DFT results

formula  space group  system  method  remark  result
Ti₂TaPd₃Si₃  Amm2  -  PBEsol  -  density of states within about 0.2 eV of the Fermi level 0.478 states/eV per atom
D022 VPd3  I4/mmm  +2.4% biaxial strain in the (001) plane, other dimensions held  revPBE  -  density of states within about 0.2 eV of the Fermi level 0.859 states/eV per atom; mean Fermi velocity 2.904 10⁵ m/s; spin polarisation near the Fermi level 49.29 %; largest spin moment on one atom 1.067 μB
Ga₂B₂N₃P  P3m1  -  MS2  -  density of states within about 0.2 eV of the Fermi level 0.218 states/eV per atom
VBiAl₂O₆  R3  at the lattice parameters of ScBiAl₂O₆  PBEsol  -  density of states within about 0.2 eV of the Fermi level 0.547 states/eV per atom; spin polarisation near the Fermi level 100 %; largest spin moment on one atom 1.862 μB
Li₃Ag₃PAs  P3m1  uniaxial strain ε = +0.5% along [0001]  PBE  -  density of states within about 0.2 eV of the Fermi level 0.041 states/eV per atom
NbMo  Pm-3m  -  PBEsol  -  density of states within about 0.2 eV of the Fermi level 0.601 states/eV per atom; mean Fermi velocity 8.237 10⁵ m/s
WMoO₄  I-4m2  under 5 GPa pressure  PBE  -  density of states within about 0.2 eV of the Fermi level 0.298 states/eV per atom
RbCuVN₂  P-4m2  -  RPBE  -  density of states within about 0.2 eV of the Fermi level 0.336 states/eV per atom; spin polarisation near the Fermi level 84.45 %; largest spin moment on one atom 0.808 μB
HfWCSi  R3m  -3% biaxial strain parallel to (0001)  rSCAN  -  density of states within about 0.2 eV of the Fermi level 0.582 states/eV per atom; mean Fermi velocity 4.293 10⁵ m/s
GaAlP₂N₄  Pmm2  -  PBE+D3(BJ)  -  density of states within about 0.2 eV of the Fermi level 0.127 states/eV per atom
SrBaRhO₄  I4mm  -  PBEsol  doubtful  density of states within about 0.2 eV of the Fermi level 0.539 states/eV per atom; spin polarisation near the Fermi level -28.08 %; largest spin moment on one atom 0.525 μB
W₂Al₂BC  Amm2  -  revPBE  -  density of states within about 0.2 eV of the Fermi level 0.335 states/eV per atom
osbornite (titanium nitride)  -  -  LDA  -  density of states within about 0.2 eV of the Fermi level 0.393 states/eV per atom; mean Fermi velocity 7.452 10⁵ m/s
ZrVCN  P4/mmm  at the lattice parameters of ZrNbCN  WC  -  density of states within about 0.2 eV of the Fermi level 0.614 states/eV per atom; mean Fermi velocity 3.945 10⁵ m/s; spin polarisation near the Fermi level 19.84 %
YScTe2  R-3m  -  PBE  -  density of states within about 0.2 eV of the Fermi level 0.668 states/eV per atom; mean Fermi velocity 5.455 10⁵ m/s
NiAs-type nickel selenide  -  -  LDA  -  density of states within about 0.2 eV of the Fermi level 0.607 states/eV per atom; mean Fermi velocity 4.343 10⁵ m/s
Gd2CuO4  I4/mmm  +1.5% biaxial strain in the (001) plane  PBE  doubtful  density of states within about 0.2 eV of the Fermi level 0.123 states/eV per atom; spin polarisation near the Fermi level 14.51 %
Pb₂HfNbO₆  P4/mmm  -  r2SCAN+rVV10  -  density of states within about 0.2 eV of the Fermi level 0.370 states/eV per atom
η2-AlCu  -  -  r2SCAN  -  density of states within about 0.2 eV of the Fermi level 0.203 states/eV per atom
Cr₂SbTe  P-6m2  +1.2% biaxial strain parallel to (0001)  r2SCAN+rVV10  -  density of states within about 0.2 eV of the Fermi level 0.288 states/eV per atom; mean Fermi velocity 4.654 10⁵ m/s; spin polarisation near the Fermi level 92.06 %; largest spin moment on one atom 3.669 μB; energy relative to the unstrained cell 2.381 meV/atom; mean in-plane stress, positive in tension 1.516 GPa
SiSn  P6₃/mmc  -  r2SCAN  -  density of states within about 0.2 eV of the Fermi level 0.474 states/eV per atom; mean Fermi velocity 10.52 10⁵ m/s; energy relative to the P3m1 structure 323.8 meV/atom
PdNiZn₂  Pmmm  sheared by +2.4% between the [100] and [001] axes  optB86b-vdW  -  density of states within about 0.2 eV of the Fermi level 0.275 states/eV per atom; mean Fermi velocity 8.040 10⁵ m/s; energy relative to the unstrained cell 1.149 meV/atom; shear stress 1.269 GPa
BVCGe  R3m  -  r2SCAN+rVV10  -  density of states within about 0.2 eV of the Fermi level 0.548 states/eV per atom; mean Fermi velocity 2.575 10⁵ m/s
CaYAl₈  Cmmm  uniaxial strain ε = +2.4% along [010]  LDA  -  density of states within about 0.2 eV of the Fermi level 0.449 states/eV per atom; energy relative to the unstrained cell 2.713 meV/atom; uniaxial stress, positive in tension 2.138 GPa